| compound | experiment | method | density [g/cm³] |
|---|---|---|---|
| double perovskite barium neodymium niobate | Ba2NdNbO6 (Fm-3m): density 6.534 g/cm³ | DFT-r2SCAN | 6.36 |